Computed values

| Compound | Space group | Case | Method | Remark | Highest phonon wavenumber at q = 0 (without LO–TO splitting) [cm-1] |
|---|---|---|---|---|---|
| ordered MoSb0.5P0.5 | Pmn21 | - | DFT-PBEsol | without LO-TO splitting | 381 |
| GdIr2Ga2 | I4/mmm | [001] axis strained by +2%, remaining dimensions unchanged | hybrid DFT (HSE06) | without LO-TO splitting | 255 |
| Hg4CdSe2Te3 | Imm2 | on the lattice of Hg4ZnSe2Te3 | DFT (r2SCAN) | without LO-TO splitting | 184 |
| Sr2AsCl | R-3m | - | DFT (r2SCAN) | without LO-TO splitting | 168 |
| ordered Ga0.5Al0.5Bi | R3m | - | SevenNet-l3i5 (machine-learned potential) | without LO-TO splitting | 193 |
| ordered K0.5Na1.5Te | P-4m2 | - | AM05 | without LO-TO splitting | 193 |
| MoSnSSe3 | P3m1 | at 1.5 GPa | rVV10 | without LO-TO splitting | 294 |
| MgSn3O4 | Amm2 | - | rVV10 | without LO-TO splitting | 545 |
| LaYAuZn | F-43m | - | hybrid DFT (HSE06) | without LO-TO splitting | 130 |
| Ge5Si3 | Cm | +2% biaxial strain in the (010) plane, other dimensions held | GFN1-xTB (tight binding) | without LO-TO splitting | 307 |
| Ti4TaPd3 | P4/mmm | - | PET-MAD-S 1.6 (machine-learned potential) | without LO-TO splitting | 247 |
| AgIn2SnBi | P3m1 | - | HISS | without LO-TO splitting | 132 |
| CdAg2VS4 | I-4 | - | PET-OMat-S (machine-learned potential) | without LO-TO splitting | 389 |
| NaPt2Se3 | R-3m | - | Hartree-Fock | doubtful: it relaxed to a cell whose proportions differ from the given one's by over 8%; without LO-TO splitting | 260 |
| Co2C | Pnnm | -1.2% [100] uniaxial strain | DFT (r2SCAN) | without LO-TO splitting | 692 |
| NiAu2In | P4/mmm | - | DFT-PBEsol | without LO-TO splitting | 181 |